Computed values

According to r²SCAN, SrAg2Se2 in P-3m1 (on the lattice of SrAg2S2) has a mean distance to the nearest neighbour of 2.728 Å and a mean distance from the Se site to its 7 nearest neighbours of 2.805 Å.
According to r²SCAN, CGeSi₃Sn₅ in Cm (-4.5% biaxial strain in (001), no Poisson relaxation) has a mean distance to the nearest neighbour of 2.330 Å, a shortest distance from Si to its first shell of neighbours of 2.314 Å and a longest distance from Si to its first shell of neighbours of 2.561 Å.
At the r²SCAN level, Ga₂In₂N₅Ti in R3m (lattice parameters set to In₂Ga₂AlN₅ values) shows a mean distance to the nearest neighbour of 1.970 Å and a mean distance from the Ti site to its 4 nearest neighbours of 1.995 Å.
According to r²SCAN, NiAu4Ag in P4/mmm (+4.5% shear strain between [100] and [001]) has a mean distance to the nearest neighbour of 2.730 Å, a shortest distance from Ni to its first shell of neighbours of 2.611 Å and a longest distance from Ni to its first shell of neighbours of 2.904 Å.
At the r²SCAN level, alpha-lead dioxide in Pbcn (shear strain of +1.2% between the [001] and [100] directions) shows a mean distance to the nearest neighbour of 2.137 Å, a shortest distance from O to its first shell of neighbours of 2.133 Å and a longest distance from O to its first shell of neighbours of 2.242 Å.
According to r²SCAN, inverse Heusler CoFe₂Si in F4̄3m (+1.5% biaxial strain in (001), no Poisson relaxation) has a mean distance to the nearest neighbour of 2.434 Å, a shortest distance from Fe to its first shell of neighbours of 2.434 Å and a longest distance from Fe to its first shell of neighbours of 2.434 Å.
At the HSE level, Cl₂Hg₃Se₂ in I2₁3 (lattice parameters set to Hg₃Te₂Cl₂ values) shows a mean distance to the nearest neighbour of 2.692 Å and a mean distance from the Se site to its 3 nearest neighbours of 2.533 Å.
According to r²SCAN, Co₂HfSi₂ in I4/mmm (+1.5% biaxial strain in (100), no Poisson relaxation) has a mean distance to the nearest neighbour of 2.364 Å, a shortest distance from Co to its first shell of neighbours of 2.234 Å and a longest distance from Co to its first shell of neighbours of 2.244 Å.
At the GGA-PBEsol level, MnCu in P4/mmm (on the lattice of MnPd) shows a mean distance to the nearest neighbour of 2.671 Å and a mean distance from the Cu site to its 12 nearest neighbours of 2.704 Å.
According to GGA-PBEsol, MgCu2GeTe4 in I-42m (on the lattice of MgCu2SiTe4) has a mean distance to the nearest neighbour of 2.569 Å and a mean distance from the Ge site to its 4 nearest neighbours of 2.616 Å.
According to r2SCAN+D3(BJ), Si₄Ta₃Te₄Zr in I4mm (+2.4% biaxial strain in (001), no Poisson relaxation) has a mean distance to the nearest neighbour of 2.713 Å, a shortest distance from Zr to its first shell of neighbours of 2.765 Å and a longest distance from Zr to its first shell of neighbours of 2.899 Å.
At the r²SCAN level, Al₂As₆Ga₃In in Pmm2 (lattice parameters set to InGa₃Al₂P₆ values) shows a mean distance to the nearest neighbour of 2.380 Å and a mean distance from the As site to its 4 nearest neighbours of 2.399 Å.